DFT results

crystal  symmetry  method  result
Nb-Mo-Pt compound Nb₂MoPt  P4/mmm  r²SCAN-L  calculated bandgap 0.00 eV
ordered Mg₀.₂Cd₀.₂Zn₀.₆O  R3m  MACE-MPA-0+D3(BJ) (machine-learned potential)  second-order elastic constant C44 25.32 GPa; Poisson's ratio (Hill) 0.374; longitudinal wave speed cL in a polycrystal 5.577 km/s; polycrystalline shear wave velocity 2.498 km/s; Debye temperature (elastic) 357.7 K